the RPA on formation and cohesion (on r2SCAN's orbitals) gives YCoSi$_{2}$ in #11 an E$_{coh}$ (RPA) of 5.07 eV per atom.